Compound; Space group; System; Method; Volume [Å³ per atom]
MgPt; Pm-3m; -; DFT (r2SCAN); 15.4
C2NbSi; P6_3mc; pressure: 16 GPa; DFT (r2SCAN); 11.5
zinc-blende aluminum phosphide; -; -1.6% (111) biaxial strain; MACE-MPA-0 (machine-learned potential); 20.2
MgSnN2; P3m1; -; BLYP; 15.0